First-principles data

HgB2O3F (space group P-3) by r²SCAN+rVV10 => net magnetization 0.00 μB/atom